DFT results

YInGaAlP4 [Pm]; DFT-r2SCAN; average first-shell bond length around the P site 2.474 angstrom
Ga3BNP3 [Cm, #8]; DFT-r2SCAN; average first-shell bond length around the P site 2.233 angstrom
Zr2P2O [C2/m, #12]; DFT-r2SCAN; average first-shell bond length around the P site 2.656 angstrom